First-principles data

RPBE//rev-vdW-DF2 predicts that the surface step Si3H8* + Br* → SiH3SiH2SiH2* + HBr* on the Sc/Si-terminated (010) surface of ScSi, indexed with axes c < a < b (remark: not checked against measurements; an adsorbate has partly split) has a reaction energy with each species adsorbed separately of 2.30 eV.

RPBE//r2SCAN+rVV10 gives the reaction WF4* → WF3* + F* (further dissociation; following WF6 → WF5* + F* and then WF5* → WF4* + F*; the grafted W is bonded to four W of the surface) on bare W(110) (1.13 nm² cell) (remark: not checked against measurements) an E_rxn of -0.19 eV and a ΔEr (product at best site found) of -0.31 eV.